[OFR2] SrMgPt2Si2 in P-3m1, neutral magnesium self-interstitial, 54-atom cell, from the pure elements (remark: doubtful: it includes the strain energy of another functional's geometry): defect formation enthalpy ΔHf = 2.09 eV
[r2SCAN+D4] ordered In0.5Al0.5N in Pmn2_1, neutral nitrogen-site vacancy (site 2 of 4), 32-atom cell, from the pure elements (remark: doubtful): defect formation enthalpy ΔHf = 2.56 eV
[PBEsol] Hf6ZnGa2 in P-62m, neutral antisite zinc on the gallium sublattice, 27-atom cell, from the pure elements: defect formation enthalpy ΔHf = 0.89 eV
[PBEsol] Cd5Zn3Se6Te2 in R3m, neutral selenium-site vacancy (site 6 of 6), 48-atom cell, from the pure elements: defect formation enthalpy ΔHf = 2.88 eV